First-principles data

BaPbZr2O6 (barium lead zirconium oxide) (space group Pmm2, orthorhombic), +1% [010] uniaxial strain, lateral dimensions fixed by GGA-PBEsol → mean distance to the nearest neighbour 2.185 Å, shortest distance from Ba to its first shell of neighbours 2.878 Å, longest distance from Ba to its first shell of neighbours 3.153 Å
Pb2ZrSnO6 (lead zirconium tin oxide) (space group Amm2, orthorhombic), under 9 GPa pressure by r²SCAN → computed band gap 3.19 eV